First-principles data

Compound; System; Functional; Remark; Nuclear quadrupole coupling constant C_Q of ⁷¹Ga [MHz]
amorphous InGaZnO4 (cooled at 270 K/ps); "Ga atom (bonded to 4 O; 3.96 Å from the defect) at interstitial H (charge -1; as H on metal; nearest metals In at 1.7 Å, Zn at 3.0 Å, Ga at 3.2 Å, Zn at 3.4 Å and Zn at 3.5 Å)"; HSE06 on r2SCAN geometries; "such values missed their lab check; a learned potential made the glass; usually not the lowest form at this charge"; 14.0